Simulation summary

crystal, method, remark, "formation energy ΔEf with respect to solid tantalum and gaseous CH4, NH3 and H2 [eV]"
Ta(CH3C(CH2)(CH3)N) adsorbed on N-terminated ε-TaN(10-11), r2SCAN+rVV10//rev-vdW-DF2, the same calculation in rev-vdW-DF2 missed its lab check, 2.18